Simulation summary

| Formula | Space group | System | Theory | Remark | Result |
|---|---|---|---|---|---|
| stannite-type Cu₂HgSnSe₄ | - | - | HSE06 | - | formation enthalpy -0.39 eV per atom |
| Ba2 Bi1 Mg1 O6 | Fm3̄m | neutral hydrogen interstitial, 30-atom cell, from the pure elements | r²SCAN | - | formation energy -1.98 eV |
| Cr3 Hf2 W1 | R3̄m | - | r2SCAN+rVV10 | - | average DOS within approximately ±0.4 eV of the Fermi level 0.596 states/eV per atom |
| Ni2 Pt1 Ru1 | I4̄m2 | - | PBEsol | - | C13 215.6 GPa; C33 425.3 GPa; C44 159.7 GPa; VRH Poisson's ratio 0.308; longitudinal wave velocity of the polycrystalline aggregate 5.630 km s⁻¹; shear sound speed (polycrystalline) 2.967 km s⁻¹ |
| Ga1 N2 Ti4 | Cmcm | - | r²SCAN | - | a 3.112 Å; b-axis lattice constant 10.34 Å; c lattice constant 10.75 Å |
| Ag12 Al3 In1 | P4/mmm | neutral vacant silver site (site 4 of 5), 32-atom cell | HSE06 | - | average DOS within approximately ±0.4 eV of the Fermi level 0.282 states/eV per atom |
| Nb2CuC | P63/mmc | neutral Nb vacancy, 32-atom cell | HSE06 | - | average DOS within approximately ±0.4 eV of the Fermi level 0.483 states/eV per atom |
| Al2 As5 Sc4 Se1 | P1 | - | MACE-MPA-0 (machine-learned potential) | - | shear sound speed (polycrystalline) 3.007 km s⁻¹; θD from the mean sound velocity 365.3 K |
| (100)-oriented C1 Ge1 Si1 surface | I4̄m2 | 6.6 Å film | r2SCAN+D3(BJ) | doubtful | vacuum work function 4.52 eV |
| (100)-oriented Na2 Pt1 S2 surface | Immm | 10.6 Å film | r²SCAN | - | average nearest-neighbor distance 2.497 Å; film thickness t from the outermost nuclear positions 8.777 Å; shortest interatomic contact 2.237 Å |
| cobalt(II) selenide | R3̄m | 2D sheet, 1 layer | rMS-RPBEl | doubtful: it includes the strain energy of another functional's geometry | formation enthalpy -0.08 eV per atom |
| C4 Si3 Ti1 | P3m1 | tantalum-on-titanium substitution (site 2 of 2), 12.5% Ta | DD-r2SCANH | - | calculated widest gap in the density of states around EF 0.819 eV; calculated energy gap between occupied and unoccupied states 0.000 eV; net μ_spin per cell 1 μB; largest local spin magnetic moment μ_spin 0.149 μB |
| Ni3Sn-type Ti₃In | - | lead-on-titanium substitution, 1 in 18 | r²SCAN | - | substitutional energy 0.73 eV |
| Al6 As4 Ga1 P3 | P1̄ | neutral phosphorus antisite on the arsenic site (next to 5 Al and 1 Ga), 28-atom cell | PBEsol | - | average DOS within approximately ±0.4 eV of the Fermi level 0.360 states/eV per atom |
| Cu2 Pd1 | I4/mmm | neutral vacant copper site, 27-atom cell, Pd-rich | optPBE-vdW | doubtful: it includes the strain energy of another functional's geometry | formation energy 0.58 eV |
| Cd2 P3 Pb1 Sb1 Sn1 | P1 | - | HSE06 | doubtful: it includes the strain energy of another functional's geometry | mixing enthalpy with respect to C2 Cd₂Sn₂P₃Sb and C2 Cd₂Pb₂P₃Sb 0.292 meV atom⁻¹ |
| Sr5BiAs2 | I4/mcm | neutral Sr vacancy (3-fold site), 32-atom cell | HISS | - | average DOS within approximately ±0.4 eV of the Fermi level 0.218 states/eV per atom |
| Ag1 Co1 Cu4 | P4mm | - | HSE06 | - | average DOS within approximately ±0.2 eV of the Fermi level 0.292 states/eV per atom; DOS spin polarization near EF -25.43 % |
| As1 In3 P2 | P4̄m2 | tin-on-indium substitution (site 2 of 3), 1 in 24 | PBEsol | - | substitutional energy 0.85 eV |
| Pt2Ni5 | C2/m | (001) surface, 17.0 Å film | PBEsol | - | vacuum work function 4.56 eV |
| Hf6 Mn1 Sn2 | P6̄2m | neutral vacant tin site, 27-atom cell, from the pure elements | rVV10 | doubtful: it includes the strain energy of another functional's geometry | formation energy 2.97 eV |
| Fe2 Pd5 Pt5 | C2/m | - | SOGGA11 | - | average DOS within approximately ±0.4 eV of the Fermi level 1.019 states/eV per atom; DOS spin polarization near EF -12.32 %; largest local spin magnetic moment μ_spin 3.170 μB |
| S3 Se2 Te1 Zr3 | Cm | 2D sheet, 1 layer | HSEsol | - | calculated band gap Eg 0.60 eV |
| Ir7 Nb1 | Fm3̄m | nickel-on-iridium substitution (next to 12 Ir), 1 in 28 | HISS | - | average DOS within approximately ±0.4 eV of the Fermi level 0.482 states/eV per atom |